DFT results

1. cesium dibromoiodide [R-3m]: DFT-PBEsol volume 38.6 Å³ per atom
2. tritin tetroxide [P21/c], Br at the O position (site 1 of 2), sublattice concentration 1/16: r2SCAN+D3(BJ) substitution energy 4.32 eV
3. Hf2Zr3C2N3 [Cm], neutral Zr-on-Hf antisite (next to 6 N), 30-atom cell, from the pure elements: SCAN+rVV10 (remark: doubtful: it includes the strain energy of another functional's geometry) defect formation energy -0.09 eV
4. BaCaIr2O8 [C2]: optPBE-vdW energy of formation -1.61 eV per atom
5. Y3PdCu2(101) [P4/mmm], thickness t = 9.8 Å: HISS (remark: doubtful: it includes the strain energy of another functional's geometry) surface energy 1.35 J/m²
6. GaAl2As3 [Cmc21]: PBEsol+D3(BJ) (remark: doubtful: it includes the strain energy of another functional's geometry) energy of formation -0.35 eV per atom
7. CoCu2Al4 [R-3m], neutral Al antisite on the Cu site, 28-atom simulation cell, with respect to the elemental phases: r2SCAN+rVV10 (remark: doubtful: it includes the strain energy of another functional's geometry) defect formation energy 0.40 eV
8. HfTi2Al4 [I4/mmm]: DFT (LDA) (remark: doubtful: it includes the strain energy of another functional's geometry) energy of formation -0.39 eV per atom
9. RbAg3Se2 [P-3m1], neutral Ag self-interstitial, supercell of 36 atoms: DFT-r2SCAN largest shift of a host atom 2.599 Å
10. Sc10Ga3Sb3 [P-62m], neutral Sc antisite on the Sb site, 32-atom simulation cell, with respect to the elemental phases: r2SCAN+SOC (remark: doubtful: it includes the strain energy of another functional's geometry) defect formation energy 3.96 eV
11. Hf2SeS3 [Pm]: rVV10 volume 23.8 Å³ per atom
12. Hf3IrAl3Si2(10-10) [P-62m], thickness t = 17.0 Å: DFT-r2SCAN work function 3.59 eV
13. Hf5Te4 [I4/m]: rev-vdW-DF2 (remark: doubtful: it includes the strain energy of another functional's geometry) energy of formation -0.60 eV per atom
14. Cd2Hg2SeTe3 [P-4m2], Al at the Hg position, doped with 25% aluminum: DFT-HSE06 computed widest gap near the Fermi level 0.635 eV, computed gap between filled and empty levels 0.000 eV
15. OsRuFe2P4 [Pm]: SevenNet-0 (machine-learned potential) (remark: doubtful: it relaxed to a cell whose proportions differ from the given one's by over 8%) volume 12.5 Å³ per atom
16. platinum, (111)-oriented film, thickness of about 9 Å, with substitution of the outermost Pt by Co: HISS (remark: doubtful: the cells may be in different spin or electronic states, so their differences needn't come from the stated change) work function 4.53 eV
17. magnesium orthovanadate [R-3m], H at the O position (3-fold site), sublattice concentration 1/32: DFT (LDA) net spin moment of the cell 1 μB, largest spin moment on one atom 1.018 μB
18. Ba2CaBiO6(11-20) [R-3], thickness t = 12.3 Å: HISS density of states within about 0.2 eV of the Fermi level 0.629 states/eV per atom
19. In3Bi3SeS7 [Cm]: DFT-PBEsol volume 26.8 Å³ per atom
20. Zr3AlN [Cmcm]: r2SCAN+D3(BJ)-ATM volume 17.3 Å³ per atom
21. GaAl3PSb3(11-20) [R3m], thickness t = 10.6 Å: HSE03+SOC computed band gap 0.95 eV
22. Ru2Al3 [I4/mmm], Cu at the Ru position, sublattice concentration 1/10: r2SCAN+rVV10 substitution energy 1.35 eV
23. elpasolite Rb2NaHoF6, K at the Rb position, sublattice concentration 1/6: SCAN+rVV10 (remark: doubtful: it includes the strain energy of another functional's geometry) substitution energy 0.19 eV
24. BeTlCl3 [C2/m]: HSEsol computed band gap 5.11 eV
25. Bi2OS2 [Cmme], Sb substituting for S (4-fold site), 1 in 12: HSE06+D3(BJ) (remark: doubtful: it includes the strain energy of another functional's geometry) substitution energy 2.37 eV
26. Rh2WO6(001) [P42/mnm], thickness t = 4.5 Å: r2SCAN+SOC ionization potential 4.87 eV
27. NiBi3(010) [Pnma], thickness t = 6.1 Å: MACE-MPA-0 (machine-learned potential) surface energy 0.38 J/m²
28. CaPtAl [Pbcm]: DFT-PBEsol (remark: without LO-TO splitting) top optical phonon 368 cm⁻¹
29. MgBi2O6 [P42/mnm], Fe substituting for Bi, 1 in 8: DFT-PBEsol net spin moment of the cell 3.074 μB, largest spin moment on one atom 2.147 μB
30. Ru2RhCo3(11-20) [P3m1], thickness t = 6.6 Å: DFT-PBEsol net moment 0.88 μB per atom
31. TiCu2 [Cmcm]: SevenNet-l3i5 (machine-learned potential) volume 13.3 Å³ per atom
32. Li6S2Se(101) [I4/mmm], thickness t = 15.8 Å: DFT-HSE06 computed smallest direct gap 4.386 eV